Within HSE06 hybrid DFT, Sc5Co4Ni [P4/mmm] (+1.6% uniaxial strain along [100]) is found to have a uniaxial stress σ (positive in tension) of 2.367 GPa.
Within DFT (PBEsol), Ra2SrBr6 [P-62m] is found to have a static k value of 10.3.
HgSc2SeTe3 [P1] was studied in r2SCAN+D3(BJ)-ATM+SOC, where its average volume per atom equals 34.3 Å³ per atom.
NbPt3 [P63/mmc] (on the lattice of NbIr3) was studied in DFT (PBEsol), where its phonon resistivity ρ_ph perpendicular to c at T = 300 K equals 43.22 micro-ohm cm, its c-axis resistivity due to electron-phonon scattering at 300 K equals 42.76 micro-ohm cm, its dimensionless electron–phonon coupling λ_el-ph equals 0.381 and its electron MFP at 300 K equals 5.866 nm.
SnGe4C [I-4m2] (-0.75% biaxial strain in the (001) plane) was studied in r2SCAN meta-GGA, where its out-of-plane strain normal to (001) equals 0.603 %.
Within DFT (PBEsol), BaMgCu2P2 [P-3m1] (+1% biaxial strain in the (11-20) plane, other dimensions held) (remark: without LO-TO splitting) is found to have an ω_max(Γ) of 273 1/cm.
Zr6AlO [R-3] was studied in DFT-LDA, where its average volume per atom equals 18.7 Å³ per atom.
tetragonal KN3 [I4/mcm] (-3% uniaxial strain along [100]) was studied in HSE06 hybrid DFT, where its calculated band gap E_g equals 5.53 eV.
SrYAl4 [F-43m] (+1% biaxial strain in the (110) plane, other dimensions held) was studied in HSE06 hybrid DFT, where its density of states within about 0.2 eV of the Fermi energy equals 0.465 states/eV per atom, its strain energy equals 2.139 meV per atom and its mean in-plane stress (negative in compression) equals 1.566 GPa.
Nb2W2MoC5 [P3m1] was studied in r2SCAN meta-GGA, where its phonon resistivity ρ_ph perpendicular to c at T = 300 K equals 25.79 micro-ohm cm, its c-axis resistivity due to electron-phonon scattering at 300 K equals 151.7 micro-ohm cm, its dimensionless electron–phonon coupling λ_el-ph equals 0.540 and its electron MFP at 300 K equals 4.704 nm.
Within AM05+SOC, TiBiS2 [P-6m2] (on the lattice of TiBiSe2) is found to have a magnetic moment of 0.19 μB/atom.
MnCo2Ni2 [C2/m] was studied in HSE06 hybrid DFT (remark: doubtful), where its formation energy from the elements equals -0.21 eV/atom.
Within MS1, B20 PdAl (-1% biaxial strain in the (001) plane) is found to have an average volume per atom of 14.1 Å³ per atom.
shirokshinite (KNaMg2Si4O10F2) (-1.5% uniaxial strain along [100]) was studied in r2SCAN meta-GGA, where its longest Si–neighbour distance in the first coordination sphere equals 1.645 Å and its mean strain normal to the load axis equals 0.375 %.
Sr2AlAsO6 [Fm-3m] (+2% uniaxial strain along [111], other dimensions held) was studied in HSE06 hybrid DFT, where its calculated minimum direct band gap equals 3.031 eV.
Within r2SCAN+rVV10, BiFeB2O6 [R-3] (remark: not the ground state) is found to have an average volume per atom of 10.7 Å³ per atom.